DFT results

Compound & Symmetry & Theory & Calculated bandgap energy [eV] \\
\hline
BaPbSr2Hf4O12 & I4/mmm & PBEsol & 3.49 \\